Simulation summary

## monoclinic C4H3N3 (space group Pc, no. 7), +4.5% strain applied along the [001] axis
rVV10 results
remark: doubtful
hole effective mass (harmonic mean over directions): 4.635 m0

## thortveitite-type V2Zn2O7, biaxial ε∥ = -1.5%, (001) plane
DFT-PBEsol results
remark: doubtful: it relaxed to a cell whose proportions differ from the given one's by over 8%
electron effective mass: 1.32 m0